r2SCAN+rVV10 run on BaIr2F12 (space group P-1) finished: total magnetic moment per atom = 0.00 Bohr magnetons per atom
r2SCAN+rVV10 run on Sr2AgAu3Bi4 (space group P-4m2) finished: C_abs/V of a small sphere in water (400–700 nm) = 15 μm²/μm³, C_abs/V of a small sphere in water (700–1350 nm) = 5.7 μm²/μm³
r²SCAN run on Pb3PoO4Br2 (space group Amm2) finished: electron effective mass along a = 0.30 m₀, conduction-band effective mass along b = 0.31 m₀, conduction-band effective mass along c = 0.92 m₀
r2SCAN + spin-orbit coupling run on CsIn4Cl5 (space group C2/m) finished: spin splitting of the valence band = 0.00 meV, valence-band spin-splitting strength α_v = 0.00 eV Å, magnitude of the conduction-band spin splitting = 0.00 meV, conduction-band spin-splitting coefficient α = 0.00 eV Å
r²SCAN run on Dy3NiGaS7 (space group P63) finished: spacing between the uppermost valence band and the next one of like spin = 0.00 eV
r²SCAN run on Sr3Au4 (space group R-3) finished: lightness (L*) = 73, a* (CIELAB colour) = 2, CIELAB b* = 0.00, metric chroma C*_ab = 2
r²SCAN run on Ac2AsH2I (space group P-3m1) finished: shortest Ac–H bond length = 2.54 Å, shortest Ac–As bond length = 3.16 Å, shortest H–I bond length = 3.40 Å
r2SCAN + spin-orbit coupling run on magnesium hexafluorostannate (space group R-3) finished: spin splitting of the valence band = 0.00 meV, valence-band spin-splitting strength α_v = 0.00 eV Å, magnitude of the conduction-band spin splitting = 0.00 meV, conduction-band spin-splitting coefficient α = 0.00 eV Å
r²SCAN run on Sc3Ru3SiAs2 (space group P-62m) finished: interband contribution to ε_2 at 0.5 eV = 8.8, interband contribution to ε_2 at 0.75 eV = 7.5, interband contribution to ε_2 at 1 eV = 6.0, interband contribution to ε_2 at 1.25 eV = 8.5, interband contribution to ε_2 at 1.5 eV = 16, interband contribution to ε_2 at 2 eV = 23
r²SCAN run on BaCa2Zn4 (space group Immm) finished: unscreened Drude plasma frequency ħω_p = 4.26 eV, lowest principal unscreened plasma frequency = 3.67 eV, lowest plasmon energy = 9.80 eV, −Re(ε)/Im(ε) at a wavelength of 633 nm = 1.3, solar absorptance of an opaque sample = 29 %, daylight transmission at 10 nm thickness = 44 %
r2SCAN+rVV10 shifted to the HSE06 gap run on Cd2GeI6 (space group R-3m) finished: direct absorption onset at α = 1 μm⁻¹ = 3.02 eV, theoretical blueshift of the absorption onset from the bandgap = 0.35 eV, direct absorption onset at α = 10 μm⁻¹ = 3.29 eV, coefficient of direct absorption for 589 nm light = 0.00 per μm, ideal solar conversion efficiency of a 0.5 micron thick PV cell without phonon-assisted absorption = 3.8 %
r2SCAN+rVV10 run on Ba5WN5 (space group C2/m) finished: V_zz(W) = 3.72 ×10²¹ V/m², quadrupole asymmetry parameter for tungsten = 0.42